vacancy-ordered double perovskite Cs2NbCl6: calculated and measured properties

Formation energy
- calculated, r2SCAN+rVV10: -2.056 eV/atom
- expt.: -1663 kJ/mol, or -1.915 eV/atom (formation enthalpy)